Simulation summary

| compound | system | method | remark | result |
|---|---|---|---|---|
| Mn replacing Cu at the (112)[1-10] STGB in θ-CuAl2 | one solute per 0.83 nm² of boundary area | GGA-PBEsol | not checked against measurements | segregation energy at the most stable site, relative to a substitutional site in bulk CuAl2 (negative = favorable segregation) -0.62 eV |
| S substituting for Al at the metastable form of the coincidence interface of Al-terminated θ-CuAl2(001) with N-terminated WC-type TaN(0001) | on the most open Al position, 1 solute per 1.08 nm², 3:15 surface-cell ratio, 15° in-plane rotation, TaN under 0.1% and -3.7% strain | r²SCAN | not checked against measurements; an idealized interface, with no sites tried inside the TaN; the clean interface may be only metastable; a lower structure may exist | E_seg vs. substitutional solute in bulk CuAl2 (E_seg < 0: segregation favored) -0.57 eV |
| S substituting for Cu at the coincidence interface of Al-terminated θ-CuAl2(001) with Ti(0001) | substituting on the most open Cu site, one solute atom per 1.08 nm², matched at 3:15 surface cells, rotated by 15°, Ti strained by 0.1% and -3.6% | r²SCAN | not checked against measurements; an idealized interface, with no sites tried inside the Ti; the partner has distorted; the host has moments that may be an artifact; the interface was relaxed in a higher electronic state; the solute relaxes over 1 Å off that site | E_seg vs. substitutional solute in bulk CuAl2 (E_seg < 0: segregation favored) -1.95 eV |
| S substituting for Cu at the coincidence interface of Al-terminated θ-CuAl2(001) with TiN(001) | solute coverage 1 atom per 0.72 nm², 1:4 coincidence cell, 0° rotation, TiN strained 0.3% and 0.3% | r²SCAN | not checked against measurements; an idealized interface, with no sites tried inside the TiN; the solute relaxes over 1 Å off that site | segregation energy at the most stable site, relative to a substitutional site in bulk CuAl2 (negative = favorable segregation) -0.70 eV |